scalar-relativistic ωB97M-V gives a pair of neutral Ru and Pt atoms in vacuum (lowest electronic state found, relative to the separate atoms) (remark: not checked against measurements) an interaction energy (0.4 Å apart) of 7765.1 eV, an interaction energy (0.45 Å apart) of 5389.4 eV, an interaction energy (0.5 Å apart) of 3828.1 eV, an interaction energy (0.6 Å apart) of 2084.0 eV, an interaction energy (0.7 Å apart) of 1200.0 eV and an interaction energy (0.8 Å apart) of 700.2 eV.

rev-vdW-DF2 on r²SCAN+rVV10 geometries predicts that the reaction Si-O + NH3 → Si-NH2 + H-O of one molecule with one Si-O bond in porous OSG (SiCOH) with CH3/Si = 2/3 (Si₂₇C₁₈O₄₅H₅₄ cell) (at one 1.64 Å bond picked for a low transition state, with the attacked Si bonded to 3 O and 1 C, and the leaving O to 2 Si at an angle of 131° to the bond) (remark: not checked against measurements; the glass is a bond-switching model) has an energy of the molecule beside the bond before it reacts (relative to the free gas and the empty glass) of -0.27 eV.

rev-vdW-DF2 predicts that C₂H₆* → C₂H₅* + H* on Al/Rh-terminated RhAl(110) has a C-H distance in the transition state (breaking bond) of 1.64 Å, a magnitude of the transition state's imaginary frequency (rigid slab) of 933 cm-1, a net Bader charge on the adsorbate in the transition state of -0.12 e and a zero-point correction to the forward barrier of -0.14 eV.

r²SCAN+rVV10 gives the reaction OH* + EtSH → SEt* + H2O (EtSH = ethanethiol) on methyl-terminated amorphous SiO₂ with residual OH (2.8 Si-CH₃ and 1.4 OH per nm²), a model of SiOCH (1.45 nm² cell) (remark: this method missed its lab check on barriers; one patch of a glass that a learned potential made; the slab may have a lower form) an activation barrier (from the adsorbed state) of 1.64 eV and a transition-state energy (relative to the separated reactants) of 1.02 eV.

PBE0-D3(BJ) on r²SCAN+rVV10 geometries gives one N2 molecule in HfSiO₄ with an amorphous structure (at one cell's bottleneck, in a ring of 1 Hf, 5 Si and 6 O atoms, centred 1.87 Å from the nearest atom of the undisturbed glass, closest contact N to O 2.42 Å) (remark: not checked against measurements; a learned potential made the glass) a barrier to permeation (highest point of the easiest path through the glass, relative to the free gas) of 1.80 eV and a barrier to diffusion (highest point of the easiest path through the glass, relative to the lowest site) of 1.79 eV.

r²SCAN+rVV10 predicts that the clean α-Al₂O₃(0001) surface with an adsorbed Pt_5 cluster (lowest heaped or upright form) has a shortest Pt-Pt distance within the cluster of 2.43 Å, a shortest distance to a surface O atom of 2.11 Å, a net Bader charge on the cluster of -0.64 e, a net Hirshfeld spin moment on the cluster of 0.0 μB and an adhesion energy against the free cluster frozen in this shape (positive if bound) of 6.87 eV.

LC-ωPBE-D3(BJ)/SMD//B3LYP-D4 gives Si–C bond cleavage by aqueous OH⁻ in the low-k organosilicate cluster model Si(CH₃)₂(OH)-CH₃ (3 further explicit waters, etchant at 1 mol/L, direct path with no adduct) (remark: this method missed its lab check; B3LYP-D4 and ωB97M-V disagree, so the saddle may be misplaced) a Gibbs energy barrier at 25 °C (largest rise from the reactants or any minimum reached first) of 161.8 kJ/mol and a log10 of the Eyring rate per bond in s⁻¹ (25 °C, 1 mol/L of etchant) of -15.6.

HSE06 ΔSCF on r²SCAN+rVV10 geometries gives a Si atom (in H8NSi3; bonded to 3 H and N; one of 2 alike) of reacted trisilylamine (split into H8NSi3 (on O) and H (on Ga)) on a-InGaZnO₄ with OH coverage of 6.9 nm⁻² (coverage 0.86 per nm²) (remark: not checked against measurements; one small patch, and a learned potential made the glass; the surface is metastable, as it has a lower form; other products may be lower) a core-level Si 2p3/2 binding-energy shift (relative to Si bonded to 3 H and N in gaseous SiH3(NSi2H6)) of -1.18 eV.